First-principles data

Task: estimate the ωB97M-V//r2SCAN+rVV10 result for the etch step (*Ge)(*Si)(*SiH)SiH + H(g) → (*Ge)(*Si)SiH2 + *SiH• (H• breaking the Si-Si dimer bond; Ge in place of one of the site's Si neighbours) on Si(100)-(2×1), with one H on each dimer atom (1.18 nm² cell) (remark: not checked against measurements).
Answer: reaction energy (from the separated reactants to the product) -1.26 eV

Task: estimate the optB88-vdW//r2SCAN+rVV10 result for the reaction [C6H6N]* + Hf(NMe2)4 → NMe2* + [C6H6N]Hf(NMe2)3 (Hf(NMe2)4 = tetrakis(dimethylamido)hafnium) at a full inhibitor layer of aniline (bound by aniline + OH* → C6H6N* + H2O; 2.7 per nm²) on amorphous MoO3 with 4.1 OH per nm² (a model of molybdenum's native oxide) (1.46 nm² cell) (remark: not checked against measurements; a structure isn't fully relaxed; an inhibitor lifts off the surface, over an unknown barrier; from a constrained structure, not a true saddle; its electronic state is in doubt; one patch of a glass that a learned potential made).
Answer: transition-state energy (relative to the separated reactants) -1.11 eV and activation barrier (from the adsorbed state) 0.92 eV

Q: What does HSE06 (relaxed in HSE06) give for interstitial H in amorphous In-Ga-Zn oxide (In:Ga:Zn = 3:1:1) (remark: a learned potential made the glass; not checked against measurements; in r2SCAN it would probably ionise first at some sites)?
A: The standard deviation over sites of the lowest single-hop barrier (charge -1, H moves among the metals) is 0.30 eV.

Task: estimate the r2SCAN result for a platinum substitutional (Pt_{C}) in C [Fd-3m, #227] (remark: the spin is unsure).
Answer: unpaired electrons (charge +2) 0.0, unpaired electrons (charge +1) 1, unpaired electrons (charge 0) 0.0 and local moment on the Pt atom (charge +1, in its PAW sphere) 0.35 μB

Task: estimate the LDA result for the perovskite polymorph of SrSnO3 (Pnma cell relaxed at zero pressure then held fixed, pseudocubic frame with a ≤ b ≤ c, single-domain state at 0 K).
Answer: lowest principal static permittivity 14.8, middle principal static permittivity 16.4 and highest principal static permittivity 16.8

Q: What does PBEsol give for the band of the bend of OH bonded to Si (the lower in wavenumber of 2 such; one mode per cell) at the reacting site after the step O-SiHCl2* + H2O → O-SiHCl(OH)* + HCl (earlier: SiHCl3 binds at O-H and loses Cl as HCl) on amorphous SiO2 surface carrying 4.1 × 10¹⁴ OH/cm² (simulation cell of 1.5 nm²) (remark: such values missed their lab check in r2SCAN+rVV10; one small patch, and a learned potential made the glass; the product may have lower forms)?
A: The harmonic wavenumber is 1130 cm-1.

Q: What does ωB97X-D3(BJ) give for the gas-phase Pt(CH3)2(CO) + H2 → PtH2(CH3)2(CO) oxidative addition transition state (step 1 of 2 on the triplet surface)?
A: The H-H distance (bond that the reaction breaks) is 0.77 Å, the H-H Mayer bond order (bond that the reaction breaks) is 0.88, the Pt-H distance (shorter bond that the reaction forms) is 2.29 Å, the Pt-H Mayer bond order (shorter bond that the reaction forms) is 0.10, the Pt-H distance (longer bond that the reaction forms) is 2.30 Å and the Pt-H Mayer bond order (longer bond that the reaction forms) is 0.10.

Task: estimate the PBEsol ΔSCF on r2SCAN geometries result for arsenic substituting for hafnium (As_{Hf}) in monoclinic HfO2 [P2_1/c, #14] (charge -1, atom: O with 1 As at 1.87 Å and 2 Hf at 2.11 to 2.12 Å, 1.9 Å from the defect) (remark: such values missed their lab check).
Answer: core-level O 1s binding-energy shift (relative to the same site in the perfect crystal) 0.35 eV and core-level O 1s binding-energy shift (relative to the mean over O's sites in the perfect crystal) 0.11 eV

Task: estimate the r2SCAN+rVV10 result for a T-phase (P42/nmc) Hf0.5Zr0.5O2 (101) film with 5 layers of metal ions and vacuum on both sides (orientation given in the axes of a 3.6 × 3.6 × 5.2 Å cell, Hf planes alternating with Zr planes, 5 H2O per surface, in-plane cell area 45 Å²) (remark: the same calculation in HSE06 missed its lab check; some molecules are loosely bound and turn easily; sensitive to the arrangement of H; the k-mesh can miss a band edge).
Answer: ionisation energy (from the bulk band edge, face with the higher vacuum level) 6.26 eV and ionisation energy (from the bulk band edge, face with the lower vacuum level) 5.37 eV

Task: estimate the r2SCAN+rVV10 result for Sc/Nb co-doped orthorhombic Pbcn HfO2 with 6.25% Sc and 6.25% Nb on the cation sites (fully relaxed Hf28Sc2Nb2O64 supercell, one special quasi-random structure).
Answer: mean Bader charge of Sc 2.15 e, mean Bader charge of Hf 2.74 e, mean Bader charge of Nb 2.90 e and mean Bader charge of O -1.36 e

Q: What does r2SCAN+rVV10 give for SiH2(NEt2)2 adsorbed on Ru(0001), with a quarter layer of O in hcp hollows (2×2) (coverage 0.57 per nm², reacted: split into SiC8H20N2 (on O and Ru) and 2 × H (on Ru), 2 Si-H bonds opened) (remark: not checked against measurements; other products may be lower)?
A: The reactive adsorption energy from the gas (negative if exothermic) is -3.48 eV.

Q: What does r2SCAN give for an O atom (neighbours In at 2.15 Å (which has 6 O), In at 2.17 Å (6 O), In at 2.18 Å (5 O); 3.96 Å from the defect) at an O vacancy holding one H (charge 0; as H on metal; the missing O was bonded to 2 In and 1 Ga; nearest metals Ga at 1.6 Å, In at 2.2 Å, In at 2.7 Å, Ga at 3.1 Å and Ga at 3.4 Å) in amorphous In-Ga oxide (In:Ga = 1:2) (remark: a learned potential made the glass; this form is never the stable one in HSE06)?
A: The net s spin on the atom (in its PAW sphere) is 0.012 electrons and the net p spin on the atom (in its PAW sphere) is 0.058 electrons.